First-principles data

According to r2SCAN+rVV10 + harmonic transition-state theory on rescaled rev-vdW-DF2 geometries and vibrations, inward diffusion of H at the Mo(111) surface (the most weakly bound atom of an adsorbed layer of 15.5 H atoms/nm² (8 per cell), with the others left on the surface, from its most stable site on the surface to that up to 2.15 Å deep, no tunneling) (remark: not checked against measurements; a lower route may have been missed; rough, as the saddle is mainly a motion of other atoms) has a log10 of the rate constant in s⁻¹ (200 °C) of 2.7, a log10 of the rate constant in s⁻¹ (300 °C) of 4.5 and a log10 of the rate constant in s⁻¹ (400 °C) of 5.8. According to LAK on r2SCAN geometries, an In atom (bonded to 5 O; 3.84 Å from the defect) at interstitial H (charge -1; as H on metal; nearest metals Zn at 1.7 Å, Zn at 1.9 Å, In at 2.3 Å, Ga at 2.4 Å and Zn at 3.1 Å) in amorphous mixed oxide of indium, gallium and zinc in the atomic proportions 5:1:3 (remark: such values missed their lab check, which had only other elements; a learned potential made the glass; usually not the lowest form at this charge) has a quadrupole coupling C_Q of ¹¹⁵In of 297 MHz. According to r2SCAN with HSE06 band edges, Ga-site Ir (Ir_Ga) in zinc-blende gallium(III) phosphide (μ_i = μ_i(pure element) for every species) (remark: not checked against measurements) has a formation energy with Fermi level in mid gap of 1.73 eV and a most stable charge with Fermi level in mid gap of 0.00 e. At the rev-vdW-DF2//r2SCAN+rVV10 level, the reaction HBr(g) → HBr(surface, split or whole) on HBr/β-Si3N4(10-10) (1.5 molecules nm⁻² adsorbed on the clean surface) (simulation cell with a 1.32 nm² cross-section parallel to the surface) (remark: not checked against measurements; a rebuilt layer, which a real surface needn't reach) shows a mean reaction energy (from zero up to this coverage) of -4.03 eV and a mean reaction energy (from 0.8 per nm² up to this coverage) of -4.14 eV.